{"formula": "IrLa2Si3", "sg": "Fmmm, no. 69", "xc": "r2SCAN", "elastic stiffness constant C44 [GPa]": 44.0, "elastic stiffness constant C55 [GPa]": 75.2, "elastic stiffness constant C66 [GPa]": 44.7}
{"formula": "Ba8IrPt2", "sg": "C2/m, no. 12", "xc": "r2SCAN", "elastic stiffness constant C11 [GPa]": 23.5, "elastic stiffness constant C12 [GPa]": 14.0, "elastic stiffness constant C13 [GPa]": 10.5, "elastic stiffness constant C22 [GPa]": 29.2, "elastic stiffness constant C23 [GPa]": 13.3, "elastic stiffness constant C33 [GPa]": 29.7}
{"formula": "Ir4Mn3V", "sg": "Pmmm, no. 47", "xc": "r2SCAN", "elastic stiffness constant C11 [GPa]": 359, "elastic stiffness constant C12 [GPa]": 197, "elastic stiffness constant C13 [GPa]": 194, "elastic stiffness constant C22 [GPa]": 338, "elastic stiffness constant C23 [GPa]": 146, "elastic stiffness constant C33 [GPa]": 348}
{"formula": "Sr3Pd20P6", "sg": "Fm-3m", "xc": "r2SCAN", "elastic stiffness constant C11 [GPa]": 210, "elastic stiffness constant C12 [GPa]": 109, "elastic stiffness constant C44 [GPa]": 30.3}
{"formula": "FH3KO4P", "sg": "P21/c, no. 14", "xc": "r2SCAN", "elastic stiffness constant C11 [GPa]": 23.5, "elastic stiffness constant C12 [GPa]": 13.1, "elastic stiffness constant C13 [GPa]": 10.3, "elastic stiffness constant C22 [GPa]": 49.4, "elastic stiffness constant C23 [GPa]": 4.5, "elastic stiffness constant C33 [GPa]": 57.1}
{"formula": "In4S2Se3", "sg": "C2/m, no. 12", "xc": "r²SCAN+rVV10", "elastic stiffness constant C46 [GPa]": -4.0}
{"formula": "BiFeOTe2", "sg": "P1, no. 1", "xc": "r2SCAN", "elastic stiffness constant C11 [GPa]": 56.6, "elastic stiffness constant C12 [GPa]": 18.0, "elastic stiffness constant C13 [GPa]": 23.3, "elastic stiffness constant C22 [GPa]": 91.0, "elastic stiffness constant C23 [GPa]": 20.2, "elastic stiffness constant C33 [GPa]": 37.8}
{"formula": "GeInTe", "sg": "R-3m, no. 166", "xc": "r²SCAN+rVV10", "elastic stiffness constant C11 [GPa]": 74.8, "elastic stiffness constant C12 [GPa]": 20.5, "elastic stiffness constant C13 [GPa]": 11.4, "elastic stiffness constant C33 [GPa]": 40.9, "elastic stiffness constant C44 [GPa]": 12.3, "elastic stiffness constant C14 [GPa]": -1.4}